Simulation summary

With band alignment (HSE06, as a correction to r2SCAN+rVV10), we obtain for the (110) surface of Ga2SiSe (I-42d) (remark: about 0.5 eV less on a face of like energy) an OER driving force of photogenerated holes at pH 7 from HSE06 of 0.12 eV and a HSE06 limiting driving force for water splitting at pH 7 on the most stable surface of 0.12 eV.